[r2SCAN] Ti4VCo5 in P4/mmm, no. 123: plasma frequency ωp = 3.78 eV, rms electron group velocity at EF = 3.76 ×10⁵ m/s, resistivity–mean free path product (ρλ) = 13.7 ×10⁻¹⁶ Ω m², minimum plasma energy ħω_p = 3.28 eV, plasma frequency along the direction where it is highest = 4.01 eV, resistivity–mean free path product along the best axis = 12.5 ×10⁻¹⁶ Ω m²
[r2SCAN] ScAl8 in I4/mmm, no. 139: plasma frequency ωp = 6.31 eV, rms electron group velocity at EF = 7.68 ×10⁵ m/s, resistivity–mean free path product (ρλ) = 10.3 ×10⁻¹⁶ Ω m², minimum plasma energy ħω_p = 5.76 eV, plasma frequency along the direction where it is highest = 6.57 eV, resistivity–mean free path product along the best axis = 9.61 ×10⁻¹⁶ Ω m²
[r2SCAN] Mg4Pd5Ga in P4/mmm: plasma frequency ωp = 6.59 eV, rms electron group velocity at EF = 8.16 ×10⁵ m/s, resistivity–mean free path product (ρλ) = 10.3 ×10⁻¹⁶ Ω m², minimum plasma energy ħω_p = 6.58 eV, plasma frequency along the direction where it is highest = 6.61 eV, resistivity–mean free path product along the best axis = 9.68 ×10⁻¹⁶ Ω m²
[r2SCAN] Ca3CuAl3Si2 in P-62m: plasma frequency ωp = 2.46 eV, rms electron group velocity at EF = 4.67 ×10⁵ m/s, resistivity–mean free path product (ρλ) = 40.8 ×10⁻¹⁶ Ω m², minimum plasma energy ħω_p = 2.27 eV, plasma frequency along the direction where it is highest = 2.54 eV, resistivity–mean free path product along the best axis = 39.9 ×10⁻¹⁶ Ω m²
[r2SCAN] Ni6RhPt5 in Immm, no. 71: plasma frequency ωp = 6.02 eV, rms electron group velocity at EF = 4.16 ×10⁵ m/s, resistivity–mean free path product (ρλ) = 6.96 ×10⁻¹⁶ Ω m², minimum plasma energy ħω_p = 5.58 eV, plasma frequency along the direction where it is highest = 6.35 eV, resistivity–mean free path product along the best axis = 6.54 ×10⁻¹⁶ Ω m²
[r2SCAN] YBiRuO6 in P-31c: plasma frequency ωp = 1.37 eV, rms electron group velocity at EF = 2.05 ×10⁵ m/s, resistivity–mean free path product (ρλ) = 68.6 ×10⁻¹⁶ Ω m², minimum plasma energy ħω_p = 1.17 eV, plasma frequency along the direction where it is highest = 1.46 eV, resistivity–mean free path product along the best axis = 66.8 ×10⁻¹⁶ Ω m²
[r2SCAN] ScMn3Ge2 in P63/mmc: plasma frequency ωp = 3.10 eV, rms electron group velocity at EF = 3.25 ×10⁵ m/s, resistivity–mean free path product (ρλ) = 18.3 ×10⁻¹⁶ Ω m², minimum plasma energy ħω_p = 2.86 eV, plasma frequency along the direction where it is highest = 3.54 eV, resistivity–mean free path product along the best axis = 15.7 ×10⁻¹⁶ Ω m²
[r2SCAN] Y2Ga9Al in P4/mmm, no. 123: plasma frequency ωp = 5.89 eV, rms electron group velocity at EF = 8.02 ×10⁵ m/s, resistivity–mean free path product (ρλ) = 12.4 ×10⁻¹⁶ Ω m², minimum plasma energy ħω_p = 5.21 eV, plasma frequency along the direction where it is highest = 6.21 eV, resistivity–mean free path product along the best axis = 11.7 ×10⁻¹⁶ Ω m²